First-principles data

When CuLa2Ru (space group P21/m) is calculated with r2SCAN meta-GGA, the resistivity times mean free path along worst axis is 28.7 ×10⁻¹⁶ Ω m².

When SnTe2Y3 (space group C2/c) is calculated with r²SCAN+rVV10, the resistivity times mean free path along worst axis is 30.0 ×10⁻¹⁶ Ω m².

We ran r2SCAN meta-GGA on Pt6ZnZr (space group P4/mmm) and found that its resistivity times mean free path along worst axis is 12.9 ×10⁻¹⁶ Ω m².

We ran r2SCAN meta-GGA on As3Fe2Te (space group Pm) and found that its resistivity times mean free path along worst axis is 120 ×10⁻¹⁶ Ω m² and its spin polarisation of current is 12 %.